DFT results

Q: What does HSE06@PBE give for a nanosheet of Br1 P1 Zn2 (remark: doubtful)?
A: The IP is 4.8 eV.